Crystal & Space group & Case & Functional & Remark & Result \\
\hline
the gas-phase ligand exchange HfI4 + Ga(CH3)3 → Hf(CH3)I3 + Ga(CH3)2I & - & - & collision-limit rate theory on PBE0-D3(BJ)//ωB97X-D3(BJ) & not checked against measurements; no saddle was found, and the real rate may be far lower & log10 of an upper bound on the rate constant in cm³ molecule⁻¹ s⁻¹ (100 °C, high-pressure limit) -10.4; log10 of an upper bound on the rate constant in cm³ molecule⁻¹ s⁻¹ (200 °C, high-pressure limit) -10.0; log10 of an upper bound on the rate constant in cm³ molecule⁻¹ s⁻¹ (300 °C, high-pressure limit) -9.8; log10 of an upper bound on the rate constant in cm³ molecule⁻¹ s⁻¹ (400 °C, high-pressure limit) -9.7 \\
compacted amorphous SiO2 & - & reaction Si-O + HCl → Si-Cl + H-O of one molecule with one Si-O bond, one bond selected for low E_product, r = 1.65 Å, θ(Si–O–Si) = 123°, nearest neighbors of attacked Si: 4 O, of leaving O: 2 Si & rev-vdW-DF2 on r2SCAN+rVV10 geometries & barely checked against measurements; the glass is a bond-switching model; probably about 0.2 eV too low, to judge by coupled cluster on molecules & transition-state energy (relative to the free gas and the empty glass) 1.18 eV; activation barrier (from the molecule's lowest state beside the bond) 0.56 eV \\
cleavage of the Si-N bond in Si(NH2)2(OH)-NH2 (Si3N4 cluster model) by aqueous HF in the presence of HCl & - & 3 additional explicit water molecules, 1 M preassociated etchant, associative pathway & PBE0-D3(BJ)/SMD//B3LYP-D4 & this method missed its lab check & Gibbs energy of the reactant complex relative to the separated reactants (25 °C) -43.5 kJ/mol; Gibbs energy of the first transition state relative to the separated reactants (Si-O forms, 25 °C) -27.7 kJ/mol; Gibbs energy of the first intermediate relative to the separated reactants (adduct, 25 °C) -58.8 kJ/mol; Gibbs energy of the second transition state relative to the separated reactants (2 H transfers, 25 °C) -42.9 kJ/mol; Gibbs energy of the second intermediate relative to the separated reactants (adduct, 25 °C) -96.7 kJ/mol; Gibbs energy of the third transition state relative to the separated reactants (2 H transfers, 25 °C) -82.7 kJ/mol \\
oxidative attack of aqueous H2O2, together with HF, on the Ge–Si bond of the SiGe model cluster GeH(OH)2-SiH3 & - & stepwise oxidation mechanism, with 3 additional explicit waters, etchant as a preformed complex at 1 M & r2SCAN-D4/SMD//B3LYP-D4 & this method missed its lab check & Gibbs energy of the reactant complex relative to the separated reactants (25 °C) 5.0 kJ/mol; Gibbs energy of the first transition state relative to the separated reactants (Si-F forms, Ge-Si breaks and 4 H transfers, 25 °C) 45.0 kJ/mol; Gibbs energy of the first intermediate relative to the separated reactants (with the bond broken and nothing in its place, 25 °C) 12.5 kJ/mol; Gibbs energy of the second intermediate relative to the separated reactants (with the bond broken and nothing in its place, 25 °C) 6.8 kJ/mol; Gibbs energy of the third transition state relative to the separated reactants (2 H transfers, 25 °C) 10.1 kJ/mol; Gibbs energy of the third intermediate relative to the separated reactants (with the bond broken and nothing in its place, 25 °C) 8.0 kJ/mol \\
zirconium disilicide & Cmcm & suspended 0.59 nm diameter [001]-oriented nanowire, longitudinal transport at 300 K, one 6-atom Zr2Si4 unit per period & PBEsol on rescaled r2SCAN geometries & not checked against measurements & ballistic conductance 3.91 G₀; ballistic conductance per cross-sectional area 1.12 ×10¹⁵ S/m²; ratio to the bulk's ballistic conductance per area 2.97; ratio to the bulk's conductivity (at the same constant relaxation time) 2.30; share of the ballistic conductance in the majority spin channel 61 % \\
amorphous InGaZnO4 with 6.9 OH per nm² & - & band of the Si-O stretch of O bonded to Ga and Si (one mode per cell) at the reacting site after the step O-SiH2(NEt2)* + H2O → O-SiH2(OH)* + HNEt2 (earlier: SiH2(NEt2)2 binds at O-H and loses NEt2 as HNEt2), 1.2 nm² cell & PBEsol & one small patch, and a learned potential made the glass; the product may have lower forms & mean length of the stretching bonds 1.632 Å \\
amorphous ZrSiO4 & - & one Ar atom, at one cell's bottleneck, in a ring of 1 Zr, 6 Si and 7 O atoms, centred 1.68 Å from the nearest atom of the undisturbed glass, closest contact Ar to O 2.60 Å & transition-state theory on r2SCAN+rVV10 & not checked against measurements; a learned potential made the glass; uncertain by an order of magnitude or more; a real film may be far more permeable & log10 of the permeability in mol/(m s Pa) (that cell's, dilute gas, 25 °C) -50.9; log10 of the permeability in mol/(m s Pa) (that cell's, dilute gas, 200 °C) -37.4; log10 of the permeability in mol/(m s Pa) (that cell's, dilute gas, 400 °C) -30.5; log10 of the permeability in mol/(m s Pa) (that cell's, dilute gas, 900 °C) -23.6 \\
Ni3Sn4 & C2/m & Ni3Sn4-type structure, axes b < c < a, β = 105°, in shear on (001) along [010], other stresses relaxed & r2SCAN & - & strain normal to the plane (at 17% shear strain) 0.5 %; strain normal to the plane (at 17.5% shear strain) 0.6 %; strain normal to the plane (at 17.9% shear strain) 0.7 %; strain normal to the plane (at 18.4% shear strain) 1.3 %; strain normal to the plane (at 19.2% shear strain) 1.5 %; strain normal to the plane (at 21% shear strain) 1.5 % \\
the gas-phase protolysis WCl4I2 + HI → WCl3I3 + HCl & - & - & PW6B95-D3(BJ)//ωB97X-D3(BJ) & the same calculation in ωB97M-V missed its lab check on transition metals' reaction enthalpies & reaction enthalpy at 298 K 9.9 kJ/mol \\
isolated (110)-oriented ZnO slab with 10 cation planes, cut from the F-43m zinc blende structure & - & indices based on a 4.5 × 4.5 × 4.5 Å unit cell, 2×2 supercell, coverage of 6 H2O per 58 Å² on each side & one-shot HSE06 on r2SCAN+rVV10 orbitals and geometries & the same calculation in r2SCAN+rVV10 missed its lab check & surface energy (mean of both faces, relative to the crystal and free H2O at 0 K) -0.5 J/m2; energy change from the bare film (per H2O taken up, negative if favorable) -0.955 eV \\
a-InGaO (In:Ga = 1:5) & - & O atom (bonded to 3 Ga; 3.68 Å from the defect) at interstitial H (charge -1; as a hydroxyl; nearest metals Ga at 2.5 Å, Ga at 2.6 Å, Ga at 2.8 Å, Ga at 3.0 Å and Ga at 3.2 Å) & HSE06 on r2SCAN geometries & such values missed their lab check; a learned potential made the glass; metals trap two of the electrons, and in HSE06 such forms are almost never as stable as charge +1; includes a lasting rearrangement of the glass & quadrupole coupling C_Q of ¹⁷O 4.93 MHz \\
a-In–Ga–Zn–O with cation ratio In:Ga:Zn = 2:3:1 & - & O atom (bonded to 2 In and 1 Ga; 2.69 Å from the defect) at interstitial H (charge -1; as H on metal; nearest metals Ga at 1.6 Å, In at 2.0 Å, Zn at 3.0 Å, Ga at 3.1 Å and In at 3.5 Å) & r2SCAN & such values missed their lab check; a learned potential made the glass; usually not the lowest form at this charge; includes a lasting rearrangement of the glass & quadrupole coupling C_Q of ¹⁷O 5.50 MHz; field-gradient asymmetry η 0.81 \\
non-crystalline Ga2O3 & - & Ga atom (bonded to 5 O; 3.74 Å from the defect) at an O vacancy (charge +2; the missing O was bonded to 3 Ga; nearest metals Ga at 2.2 Å, Ga at 2.5 Å, Ga at 2.5 Å, Ga at 3.0 Å and Ga at 3.6 Å) & HSE06 on r2SCAN geometries & such values missed their lab check; a learned potential made the glass; the sign means little, as η is near 1 & quadrupole coupling C_Q of ⁷¹Ga -5.7 MHz \\
freestanding (111)-oriented HfO2 thin film 6 cation layers thick, cut from the ferroelectric orthorhombic Pca2_1 phase & - & P_s along c, 1 × (OH⁻ on the + face, H⁺ on the − face) adsorbed per cell of area 45 Å² & r2SCAN+rVV10 & not checked against measurements & mean bond length of O bound to 2 cations (at the polarization's positive face) 2.02 Å; mean Bader charge of O bound to 2 cations (at the polarization's positive face) -1.28 e; mean bond length of O bound to 3 cations (at the polarization's positive face) 2.16 Å; mean Bader charge of O bound to 3 cations (at the polarization's positive face) -1.33 e; mean bond length of O bound to 4 cations (at the polarization's positive face) 2.18 Å; mean Bader charge of O bound to 4 cations (at the polarization's positive face) -1.34 e \\
the reaction CH2C(O)CHC(CH)O* → CHC(O)CHC(CH)O* + H* on Ir(100) & - & - & rev-vdW-DF2 & not checked against measurements & reaction energy (each species adsorbed separately) -0.12 eV \\
wurtzite AlN with Si on 6.25% of the cation sites and compensating vacancies on 2.08% of the cation sites & - & (0001) film at -1% biaxial strain, one quasi-random Al44Si3N48 cell, uniform polarization reversal through the layered hexagonal structure & r2SCAN+rVV10 & this method missed its lab check; real films switch at far lower fields & intrinsic coercive field from the path's steepest slope (forward) 41.0 MV/cm; intrinsic coercive field from the path's steepest slope (backward) 41.1 MV/cm \\
the gas-phase ligand exchange MoCp(CO)2(NO) + Al(CH3)3 → Mo(CH3)(CO)2(NO) + Al(CH3)2Cp & - & - & ωB97X-D3(BJ) & - & Mo-C distance (new bond in the first product) 2.17 Å; Mo-C Mayer bond order (new bond in the first product) 0.88; Hirshfeld charge on the Mo in the first product 0.53 e; Al-C distance (new bond in the second product) 2.26 Å; Al-C Mayer bond order (new bond in the second product) 1.88; Hirshfeld charge on the Al in the second product 0.50 e \\
ordered Hf0.5Zr0.5O2 & Pc & complex of zirconium-site aluminum and hafnium-site silicon, polar orthorhombic phase, Hf and Zr in alternate (001) planes, charge -1, C1 symmetry, atom: the defect's Si, with 5 O as neighbours & r2SCAN & - & single-atom (Einstein) wavenumber (stiffest axis, with all other atoms held) 487 cm-1; single-atom (Einstein) wavenumber (middle axis, with all other atoms held) 482 cm-1; single-atom (Einstein) wavenumber (softest axis, with all other atoms held) 442 cm-1; single-atom (Einstein) wavenumber (stiffest axis, with all other atoms held, 96-site cell, one k-point) 505 cm-1 \\
amorphous In-Ga-Zn oxide (In:Ga:Zn = 1:2:1) & - & O atom (bonded to 1 In, 1 Ga and 1 Zn at 1.81 to 2.14 Å), defect-free, quenched sample 7 & r2SCAN with semicore states & such values missed their lab check; a learned potential made the glass & quadrupole coupling C_Q of ¹⁷O 5.39 MHz \\
GaN, layered hexagonal, buckling suppressed by constraint, cation-site dopants Zn (16.7%) and Si (16.7%) & - & in-plane lattice fixed to that of wurtzite (0001) at 0% biaxial strain, one Ga32Zn8Si8N48 special quasirandom structure & PBEsol & not checked against measurements & energy relative to the wurtzite film 528.7 meV per formula unit \\
amorphous Ga-Zn oxide (Ga:Zn = 1:2) & - & Zn atom (bonded to 4 O at 1.92 to 2.05 Å), defect-free, quenched sample 6 & r2SCAN with semicore states & such values missed their lab check; a learned potential made the glass & quadrupole coupling C_Q of ⁶⁷Zn -16.9 MHz \\
antipolar Pbca phase of Hf0.5Zr0.5O2 with Ga substituted on 12.5% of the cation sites and 3.12% of the O sites vacant for charge compensation & - & on a (111) polar-phase template at -2% epitaxial strain, in its own energetically favored orientation, one Hf14Zr14Ga4O62 quasirandom configuration & r2SCAN+rVV10 & - & mean Bader charge of Ga 2.02 e; mean Bader charge of Hf 2.71 e; mean Bader charge of Zr 2.68 e; mean Bader charge of O -1.35 e \\
a Ga vacancy near the interface of Al2SiO5 on GaN(0001) & - & 0.8 Å into the GaN from interface 1, the Ga face, (0001), of GaN against Al2SiO5, at a site bonded to 3 N + 1 O & r2SCAN & one site in one model; the defect moves or rebonds away from this site; includes a wider rearrangement of the stack; not converged with the cell's size; the same calculation in HSE06 missed its lab check & transition level above valence band of GaN (+3/+1) 0.82 eV \\
bimolecular gas-phase insertion step SiCl2 + W(CH3)6 → W(SiCl2CH3)(CH3)5 & - & - & ωB97X-D3(BJ) & - & W-C distance (reacting bond in the first reactant) 2.13 Å; W-C Mayer bond order (reacting bond in the first reactant) 1.09; Hirshfeld charge on the W in the first reactant 0.64 e \\